Calculated properties

MgSc2Zn (space group P4mm) by PET-OMAD-S (machine-learned potential) => K0 51 GPa
In8P5Sb3 (space group Pm), neutral O interstitial, 32-atom cell, from the pure elements by DFT-PBEsol => E_form -1.8 eV
B2 ruthenium aluminide (space group Pm-3m), Gd_Ru center, doped with 25% gadolinium by DFT-PBEsol => lattice parameter along the a axis 3.121 Å, mean dopant-site bond length (CN = 8) 2.736 Å, lattice volume change on a per-atom basis 15.32 %
rhombohedral ScCuO2, Ta_Sc center, 1 of 7 replaced by DFT-PBEsol (remark: doubtful) => cell spin magnetic moment 0.443 μB, largest local magnetic moment (spin contribution) 0.272 μB
Sc4TeSe5 (space group C2) by SevenNet-l3i5+D3(BJ) (machine-learned potential) => cell volume per atom 25 Å3/atom
ScPd5Si (space group P4/mmm), Pb_Si center, 1 of 4 replaced by r2SCAN+rVV10 => substitution energy E_sub 2.6 eV
Ba3IrO7 (space group P4/mbm) by DFT (r2SCAN) (remark: doubtful) => DOS within ~0.4 eV of EF 0.521 states/eV per atom
MgRh4Zn3 (space group R-3m), (11-20) surface, 6.4 Å film by N12 => vacuum work function 4.4 eV
La2Cu2O5 (space group Pbam), Na_La center, 1 of 8 replaced by DFT (r2SCAN) => lattice parameter along the a axis 5.450 Å, unit-cell parameter b 10.50 Å, c 3.852 Å, mean dopant-site bond length (CN = 10) 2.768 Å, lattice volume change on a per-atom basis -0.884 %
La3Ag2Al4 (space group C2/m) by DFT (r2SCAN) => DOS within ~0.2 eV of EF 0.639 states/eV per atom
Nb3W2Mo4 (space group P-3m1) by DFT-PBEsol => Hill-averaged shear modulus GH 111.8 GPa, Hill-averaged Young's modulus 293.2 GPa, single-crystal elastic constant C11 405.5 GPa, single-crystal elastic constant C12 174.4 GPa, single-crystal elastic constant C13 202.4 GPa, single-crystal elastic constant C33 361.6 GPa
La5PSb4 (space group I4/mmm) by DFT (r2SCAN) => lattice parameter along the a axis 4.583 Å, c 32.28 Å
LiSrP (space group P63/mmc), neutral P vacancy, 24-atom cell, from the pure elements by DFT (r2SCAN) => E_form 4.8 eV
(11-20)-oriented CsYCdBr6 surface (space group P312), slab thickness = 3.6 Å by hybrid DFT (HSE06) => computed minimum vertical band gap 4.809 eV
(11-20)-oriented InAl3Sb4 surface (space group R3m), slab thickness = 8.8 Å by DFT (LDA) => computed minimum vertical band gap 1.210 eV
Ba2Ag2AsSb (space group P-6m2), neutral V_As center, 24-atom host supercell, chemical potentials taken from the elemental phases by hybrid DFT (HSE06) (remark: doubtful: it includes the strain energy of another functional's geometry) => E_form 3.4 eV
H2MgHgO2F2 (space group Pm) by SCAN => hole effective mass mh* harmonically averaged over directions 2.150 m_e
(010)-oriented NiAgIn2 surface (space group Imm2), slab thickness = 10.8 Å by mBEEF (remark: doubtful: the cell's symmetry or starting geometry may have kept it from a lower structure) => vacuum work function 4.3 eV
Ba2GeBi5 (space group I4mm), neutral V_Bi center (5-fold site), 32-atom host supercell, chemical potentials taken from the elemental phases by DFT (r2SCAN) => E_form 0.3 eV
Au6Sn3Bi (space group Cmc21), (010) surface, 10.8 Å film by hybrid DFT (HSE06) => vacuum work function 4.4 eV
Hf2ZrS4Te2 (space group P3m1), neutral V_Zr center, supercell of 36 atoms by SOGGA => DOS within ~0.4 eV of EF 0.247 states/eV per atom
(110)-oriented Tl4InBr5 surface (space group I4/m), slab thickness = 22.0 Å by r2SCAN+SOC (remark: doubtful: it includes the strain energy of another functional's geometry) => surface energy σ 0.1 J m⁻²
Sc2SeS (space group R3m) by PET-OMat-S (machine-learned potential) => cell volume per atom 19 Å3/atom
SrPdGa2 (space group R-3m) by DFT (r2SCAN) => DOS within ~0.2 eV of EF 0.749 states/eV per atom, average Fermi velocity 4.782 10⁵ m/s
KLi2F3 (space group I4/mmm), (100) surface, 3.8 Å film by N12-SX => electron affinity 1.0 eV
Fe2NiAl3 (space group P4/mmm) by DFT (r2SCAN) => DOS within ~0.4 eV of EF 0.684 states/eV per atom, DOS spin polarization near EF -57.67 %, largest local magnetic moment (spin contribution) 0.586 μB
Zr3PtN (space group Cmcm) by DFT-PBEsol => lowest zone-centre optic mode frequency (negative when imaginary) 90.19 cm^-1
RuIrCu, (101) film, about 10 Å thick, with Rh for the outermost Cu by DFT-PBEsol => average nearest-neighbor distance 2.546 Å, vertical distance between the top and bottom atoms 9.297 Å, nearest-neighbor distance between a substituted site and the rest of the film 2.514 Å
(110)-oriented MgYPt2 surface (space group P4/mmm), slab thickness = 9.8 Å by hybrid DFT (HSE06) (remark: doubtful) => vacuum work function 3.7 eV
Sc3GaAl2N6 (space group P-3m1), neutral V_Sc center (site 2 of 2), supercell of 48 atoms by DFT (r2SCAN) (remark: doubtful: the moment doesn't fit the electron count, so bands are partly filled on this k-mesh) => cell spin magnetic moment 2.331 μB, largest local magnetic moment (spin contribution) 0.213 μB
MgCd2Zn4S7 (space group Cm), Cl_S center (site 6 of 7), 1 of 14 replaced by r2SCAN+D3(BJ)-ATM => substitution energy E_sub 1.3 eV
L10 NbIr, Sb_Nb center, 1 of 16 replaced by r2SCAN-L (remark: doubtful: it includes the strain energy of another functional's geometry) => substitution energy E_sub 1.0 eV